Simulation summary

rev-vdW-DF2//r²SCAN+rVV10 predicts that the removal of one surface atom as GaF3(g) on GaN(10-10), with one F on each top Ga and one H on each top N, after replacing 4.1 N per nm² by 3 F each (0.99 nm² cell) (remark: not checked against measurements; an upper bound) has an E_rem, lowest value among the sites found, any ligands sourced from the surface of 1.97 eV.
PBE0-D3(BJ)//ωB97X-D3(BJ) predicts that the gas-phase protolysis VCl4 + (CH3)2NNH2 → V(CH3N(CH3)NH)Cl3 + HCl (remark: the same calculation in ωB97M-V missed its lab check on transition metals' reaction enthalpies) has a H(products) − H(reactants) at 298 K of -39.7 kJ mol⁻¹.
r²SCAN+rVV10 predicts that ZnEt2 adsorbed on a free monolayer of MoSe2 (molecular adsorbate, areal density 0.66 nm⁻²) has an energy cost of deforming the surface to its adsorbed geometry of 0.00 eV, an adsorbate distortion energy of 0.01 eV, an interaction energy between the distorted adsorbate and distorted surface of -0.52 eV and a nonlocal correlation contribution to the adsorption energy (dispersion) of -0.36 eV.
HSE06 hybrid DFT predicts that Al incorporated on the B sublattice next to a N antisite on the B site in h-boron nitride [P63/mmc] (at the measured lattice, charge -1, spin 1/2, about C1 symmetry, nucleus: N with 2 B at 1.41 to 1.42 Å and 1 Al at 1.80 Å, 3.6 Å from the atom with the most spin) (remark: this charge is never the stable one; a lower, rearranged state exists) has a p-projected spin magnetization within the atom's PAW sphere of 0.005 electrons.